Simulation summary

crystal  symmetry  method  compression modulus [GPa]
lanthanum scandium zirconium nitride (La2ScZrN4)  P2/m, #10  DFT-r2SCAN  174